r²SCAN gives RuCu5Zn6 (Immm) a lightness (L*) of 85, an a* value of -1, a yellowness (b*) of 8 and a chroma C* of 8.

r2SCAN+rVV10 gives Cs2RbTl3Cl6 (C2/m) an effective mass of electrons of 0.53 m_0.